{"formula": "β-gallium sesquioxide", "sg": "C2/m", "case": "gold replacing gallium (AuGa), charge +1, spin 1/2, on the Ga site with 6 O at a mean 2.00 Å, about C1 symmetry, nucleus: Ga with 6 O at 1.91 to 2.15 Å, 3.13 Å from the atom with the most spin", "xc": "DD-PBE0 on HSE06 geometries", "remark": "the isotropic part lacks core polarization", "⁶⁹Ga isotropic hyperfine coupling [MHz]": -37.3, "Ga-69 dipolar hyperfine constant A_dip (A∥ = A_iso + 2A_dip) [MHz]": 0.77}
{"formula": "indium gallium zinc oxide (InGaZnO₄)", "sg": "P2/m", "case": "magnesium–tungsten defect pair (MgZn–WIn), Ga and Zn ordered in rows, charge +2, spin 1/2, on the In site with 6 O at a mean 2.19 Å, about C1 symmetry, nucleus: Ga with 5 O at 1.85 to 2.11 Å, 3.63 Å from the atom with the most spin", "xc": "HSE", "remark": "sensitive to the k-mesh; the isotropic part lacks core polarization", "⁶⁹Ga isotropic hyperfine coupling [MHz]": 27.6, "Ga-69 dipolar hyperfine constant A_dip (A∥ = A_iso + 2A_dip) [MHz]": 1.42}
{"formula": "wurtzite GaN", "sg": "P63mc", "case": "Al on Ga's site next to Mn on Ga's site, charge +1, spin 3/2, about C1 symmetry, nucleus: Ga with 4 N at 1.93 to 1.95 Å, 3.24 Å from the atom with the most spin", "xc": "r2SCAN on HSE06 geometries", "remark": "the isotropic part lacks core polarization; in a test radical the isotropic part was over 25% off the all-electron value", "⁶⁹Ga isotropic hyperfine coupling [MHz]": 26.1, "Ga-69 dipolar hyperfine constant A_dip (A∥ = A_iso + 2A_dip) [MHz]": 2.01}
{"formula": "zinc blende gallium monoarsenide", "case": "gallium–hydrogen defect pair (Ga_{As}–Hᵢ), charge 0, spin 1/2, about Cs symmetry, nucleus: Ga with 1 H at 1.69 Å and 3 Ga at 2.37 to 2.57 Å, part of the defect and with the most spin", "xc": "PBEsol on HSE06 geometries", "remark": "the isotropic part lacks core polarization", "⁶⁹Ga isotropic hyperfine coupling [MHz]": -11.4, "Ga-69 dipolar hyperfine constant A_dip (A∥ = A_iso + 2A_dip) [MHz]": 56.8}
{"formula": "zinc-blende GaP", "sg": "F-43m", "case": "Pd on Ga's site, charge 0, spin 3/2, about Td symmetry, nucleus: Ga with 4 P at 2.36 Å, 5.45 Å from the atom with the most spin, mean of 6 alike", "xc": "HSE", "remark": "the ground state is unsure; the isotropic part lacks core polarization", "⁶⁹Ga isotropic hyperfine coupling [MHz]": 0.40, "Ga-69 dipolar hyperfine constant A_dip (A∥ = A_iso + 2A_dip) [MHz]": 0.10}